According to HSE06 on r2SCAN geometries, a Zn atom (bonded to 4 O at 1.89 to 2.21 Å) in amorphous InGaZnO_x (In/Ga/Zn molar ratio 1/3/6) (defect-free, quenched sample 3) (remark: such values missed their lab check; a learned potential made the glass) has a ⁶⁷Zn NMR quadrupolar coupling parameter C_Q of 33.6 MHz.

At the HSE06 on r2SCAN geometries level, a Zn atom (bonded to 4 O at 1.90 to 2.00 Å) in amorphous InGaZnO_x (In/Ga/Zn molar ratio 3/1/2) (defect-free, quenched sample 7) (remark: such values missed their lab check; a learned potential made the glass) shows a ⁶⁷Zn NMR quadrupolar coupling parameter C_Q of 16.6 MHz.

According to HSE06 on r2SCAN geometries, a Zn atom (bonded to 4 O at 1.85 to 2.06 Å) in amorphous InGaZnO4 of low density (5.53 g/cm³) (defect-free, quenched sample 7) (remark: such values missed their lab check; a learned potential made the glass) has a ⁶⁷Zn NMR quadrupolar coupling parameter C_Q of -27.2 MHz.

According to LAK on r2SCAN geometries, a Zn atom (bonded to 4 O and 1 H; to 4 O without the defect; 2.23 Å from the defect) at interstitial H (charge -1; as H on metal; nearest metals Ga at 1.5 Å, Zn at 2.2 Å, Zn at 2.3 Å, Zn at 2.9 Å and Zn at 3.4 Å) in amorphous Ga-Zn oxide (Ga:Zn = 1:2) (remark: such values missed their lab check; a learned potential made the glass; usually not the lowest form at this charge) has a ⁶⁷Zn NMR quadrupolar coupling parameter C_Q of -27.5 MHz.

At the DFT (r2SCAN) level, a Zn atom (bonded to 4 O; 2.54 Å from the defect) at interstitial H (charge -1; as a hydroxyl; nearest metals Zn at 2.3 Å, Zn at 2.4 Å, Zn at 2.5 Å, Zn at 2.7 Å and Zn at 2.9 Å) in amorphous In-Zn-O with In:Zn = 1:3 (remark: such values missed their lab check; a learned potential made the glass; it may ionize in a larger cell; metals trap two of the electrons, and in HSE06 such forms are almost never as stable as charge +1; includes a lasting rearrangement of the glass) shows a ⁶⁷Zn NMR quadrupolar coupling parameter C_Q of -19.9 MHz and a quadrupole asymmetry parameter η of 0.76.

At the LAK on r2SCAN geometries level, a Zn atom (bonded to 5 O at 2.00 to 2.25 Å) in amorphous InGaZnO_x (In/Ga/Zn molar ratio 1/1/2) (defect-free, quenched sample 4) (remark: such values missed their lab check; a learned potential made the glass) shows a ⁶⁷Zn NMR quadrupolar coupling parameter C_Q of -10.0 MHz.

At the DFT (r2SCAN) level, a Zn atom (bonded to 4 O; 3.05 Å from the defect) at interstitial H (charge +1; as a hydroxyl; nearest metals Zn at 2.4 Å, Zn at 2.5 Å, Zn at 2.5 Å, Zn at 2.6 Å and Zn at 2.6 Å) in amorphous Ga-Zn-O with Ga:Zn = 1:5 (remark: such values missed their lab check; a learned potential made the glass) shows a ⁶⁷Zn NMR quadrupolar coupling parameter C_Q of -18.4 MHz and a quadrupole asymmetry parameter η of 0.75.

At the LAK on r2SCAN geometries level, a Zn atom (bonded to 4 O; 3.48 Å from the defect) at an O vacancy holding two H (charge +2; as one H on metal and a hydroxyl; the missing O was bonded to 3 In and 1 Zn; nearest metals In at 2.0 Å, Zn at 2.1 Å, In at 2.3 Å, In at 2.7 Å and Ga at 3.1 Å) in amorphous InGaZnO_x (In/Ga/Zn molar ratio 4/2/3) (remark: such values missed their lab check; a learned potential made the glass) shows a ⁶⁷Zn NMR quadrupolar coupling parameter C_Q of 24.9 MHz.

At the HSE06 on r2SCAN geometries level, a Zn atom (neighbours O at 1.97, 1.98 and 1.98 Å; H at 1.59 Å; nearest metal Zn at 2.84 Å; 1.59 Å from the defect) at an O vacancy holding one H (charge -1; as H on metal; the missing O was bonded to 2 In and 2 Zn; nearest metals In at 1.6 Å, In at 1.9 Å, In at 2.5 Å, Zn at 2.5 Å and Zn at 2.8 Å) in amorphous In-Ga-Zn oxide (In:Ga:Zn = 5:1:6) (remark: such values missed their lab check; a learned potential made the glass; it may ionize in a larger cell; metals trap two of the electrons, and in HSE06 such forms are almost never as stable as charge +1; includes a lasting rearrangement of the glass) shows a ⁶⁷Zn NMR quadrupolar coupling parameter C_Q of 12.5 MHz and a quadrupole asymmetry parameter η of 0.07.

At the LAK on r2SCAN geometries level, a Zn atom (bonded to 4 O; 2.35 Å from the defect) at interstitial H (charge -1; as H on metal; nearest metals In at 1.7 Å, Zn at 2.3 Å, Ga at 3.0 Å, In at 3.4 Å and In at 3.4 Å) in amorphous In-Ga-Zn oxide (In:Ga:Zn = 2:1:1) (remark: such values missed their lab check; a learned potential made the glass; usually not the lowest form at this charge) shows a ⁶⁷Zn NMR quadrupolar coupling parameter C_Q of -21.8 MHz.

At the HSE06 on r2SCAN geometries level, a Zn atom (bonded to 4 O at 1.90 to 2.07 Å) in amorphous Ga-Zn oxide (Ga:Zn = 1:1) (defect-free, quenched sample 1) (remark: such values missed their lab check; a learned potential made the glass) shows a ⁶⁷Zn NMR quadrupolar coupling parameter C_Q of -26.3 MHz.

According to LAK on r2SCAN geometries, a Zn atom (bonded to 4 O; 2.55 Å from the defect) at interstitial H (charge -1; as H on metal; nearest metals Zn at 1.7 Å, In at 1.9 Å, Zn at 2.5 Å, Zn at 3.2 Å and In at 3.3 Å) in amorphous In-Zn-O with In:Zn = 1:1 (remark: such values missed their lab check; a learned potential made the glass; usually not the lowest form at this charge) has a ⁶⁷Zn NMR quadrupolar coupling parameter C_Q of -17.4 MHz.

According to DFT (r2SCAN), a Zn atom (bonded to 4 O; 3.27 Å from the defect) at an O vacancy holding two H (charge +2; as one H on metal and a hydroxyl; the missing O was bonded to 1 Ga and 2 Zn; nearest metals Ga at 1.8 Å, Zn at 1.9 Å, Zn at 2.9 Å, Ga at 3.3 Å and Zn at 3.4 Å) in amorphous In-Ga-Zn oxide (In:Ga:Zn = 1:1:4) (remark: such values missed their lab check; a learned potential made the glass) has a ⁶⁷Zn NMR quadrupolar coupling parameter C_Q of 26.1 MHz and a quadrupole asymmetry parameter η of 0.79.

According to DFT (r2SCAN), a Zn atom (bonded to 5 O; 3.33 Å from the defect) at interstitial H (charge +1; as a hydroxyl; nearest metals Zn at 2.5 Å, Zn at 2.7 Å, Ga at 2.8 Å, In at 2.8 Å and In at 2.9 Å) in amorphous InGaZnO_x (In/Ga/Zn molar ratio 2/2/1) (remark: such values missed their lab check; a learned potential made the glass) has a ⁶⁷Zn NMR quadrupolar coupling parameter C_Q of -19.5 MHz and a quadrupole asymmetry parameter η of 0.58.

According to HSE06 on r2SCAN geometries, a Zn atom (bonded to 5 O; to 4 O without the defect; 3.97 Å from the defect) at an O vacancy holding one H (charge -1; as H on metal; the missing O was bonded to 3 Ga; nearest metals Ga at 1.4 Å, Zn at 2.0 Å, Ga at 2.3 Å, Zn at 3.0 Å and Ga at 3.2 Å) in amorphous InGaZnO_x (In/Ga/Zn molar ratio 1/2/1) (remark: such values missed their lab check; a learned potential made the glass; metals trap two of the electrons, and in HSE06 such forms are almost never as stable as charge +1; the sign means little, as η is near 1) has a ⁶⁷Zn NMR quadrupolar coupling parameter C_Q of -33.1 MHz.

According to LAK on r2SCAN geometries, a Zn atom (neighbours O at 1.93, 1.95, 1.96 and 2.05 Å; nearest metal Zn at 3.02 Å; 2.3 Å from the defect) at interstitial H (charge +1; as a hydroxyl; nearest metals Zn at 2.3 Å, In at 2.6 Å, In at 2.8 Å, In at 2.9 Å and Zn at 3.2 Å) in amorphous In-Zn-O with In:Zn = 1:2 (remark: such values missed their lab check; a learned potential made the glass) has a ⁶⁷Zn NMR quadrupolar coupling parameter C_Q of 16.8 MHz and a quadrupole asymmetry parameter η of 0.48.

At the DFT (r2SCAN) level, a Zn atom (bonded to 4 O; 2.84 Å from the defect) at interstitial H (charge -1; as a hydroxyl; nearest metals Zn at 2.4 Å, Zn at 2.5 Å, Zn at 2.8 Å, In at 2.9 Å and Ga at 2.9 Å) in amorphous InGaZnO_x (In/Ga/Zn molar ratio 1/3/2) (remark: such values missed their lab check; a learned potential made the glass; metals trap two of the electrons, and in HSE06 such forms are almost never as stable as charge +1) shows a ⁶⁷Zn NMR quadrupolar coupling parameter C_Q of 13.1 MHz and a quadrupole asymmetry parameter η of 0.73.

At the HSE06 on r2SCAN geometries level, a Zn atom (bonded to 4 O; 3.69 Å from the defect) at interstitial H (charge -1; as a hydroxyl; nearest metals Zn at 2.6 Å, In at 2.7 Å, In at 2.7 Å, Zn at 2.9 Å and In at 2.9 Å) in amorphous In-Ga-Zn oxide (In:Ga:Zn = 2:1:2) (remark: such values missed their lab check; a learned potential made the glass; it may ionize in a larger cell; metals trap two of the electrons, and in HSE06 such forms are almost never as stable as charge +1) shows a ⁶⁷Zn NMR quadrupolar coupling parameter C_Q of -22.9 MHz.

At the HSE06 on r2SCAN geometries level, a Zn atom (bonded to 5 O; 3.13 Å from the defect) at interstitial H (charge -1; as H on metal; nearest metals Zn at 1.7 Å, In at 1.9 Å, In at 2.9 Å, Zn at 3.1 Å and In at 3.5 Å) in amorphous InGaZnO_x (In/Ga/Zn molar ratio 5/1/3) (remark: such values missed their lab check; a learned potential made the glass; usually not the lowest form at this charge; includes a lasting rearrangement of the glass) shows a ⁶⁷Zn NMR quadrupolar coupling parameter C_Q of 25.6 MHz.

At the LAK on r2SCAN geometries level, a Zn atom (bonded to 4 O; 3.37 Å from the defect) at interstitial H (charge +1; as a hydroxyl; nearest metals Zn at 2.4 Å, In at 2.7 Å, In at 2.7 Å, Zn at 2.8 Å and In at 2.9 Å) in amorphous In-Zn oxide (In:Zn = 2:1) (remark: such values missed their lab check; a learned potential made the glass; includes a lasting rearrangement of the glass; the sign means little, as η is near 1) shows a ⁶⁷Zn NMR quadrupolar coupling parameter C_Q of 20.9 MHz.

According to DFT (r2SCAN), a Zn atom (bonded to 5 O; to 4 O without the defect; 2.72 Å from the defect) at interstitial H (charge -1; as a hydroxyl; nearest metals Ga at 2.6 Å, Zn at 2.7 Å, Ga at 3.1 Å, Ga at 3.2 Å and Ga at 3.3 Å) in amorphous Ga-Zn-O with Ga:Zn = 5:1 (remark: such values missed their lab check; a learned potential made the glass; metals trap two of the electrons, and in HSE06 such forms are almost never as stable as charge +1; includes a lasting rearrangement of the glass) has a ⁶⁷Zn NMR quadrupolar coupling parameter C_Q of 15.5 MHz and a quadrupole asymmetry parameter η of 0.87.

At the DFT (r2SCAN) level, a Zn atom (with a share of the trapped electrons; neighbours O at 1.93, 2.03 and 2.17 Å; nearest metal Zn at 2.41 Å; 2.7 Å from the defect) at interstitial H (charge -1; as a hydroxyl; nearest metals Zn at 2.3 Å, Zn at 2.4 Å, Zn at 2.5 Å, In at 2.5 Å and Zn at 2.7 Å) in amorphous In-Ga-Zn oxide (In:Ga:Zn = 2:1:3) (remark: such values missed their lab check; a learned potential made the glass; it may ionize in a larger cell; metals trap two of the electrons, and in HSE06 such forms are almost never as stable as charge +1; includes a lasting rearrangement of the glass) shows a ⁶⁷Zn NMR quadrupolar coupling parameter C_Q of 23.9 MHz and a quadrupole asymmetry parameter η of 0.37.

At the HSE06 on r2SCAN geometries level, a Zn atom (neighbours O at 1.91, 1.91 and 2.06 Å; H at 1.64 Å; nearest metal Ga at 3.01 Å; 1.64 Å from the defect) at an O vacancy holding one H (charge -1; as H on metal; the missing O was bonded to 3 In and 1 Zn; nearest metals Ga at 1.7 Å, In at 1.7 Å, In at 2.5 Å, In at 2.9 Å and Zn at 3.2 Å) in amorphous In-Ga-Zn oxide (In:Ga:Zn = 4:1:1) (remark: such values missed their lab check; a learned potential made the glass; metals trap two of the electrons, and in HSE06 such forms are almost never as stable as charge +1; the sign means little, as η is near 1) shows a ⁶⁷Zn NMR quadrupolar coupling parameter C_Q of -19.0 MHz and a quadrupole asymmetry parameter η of 0.94.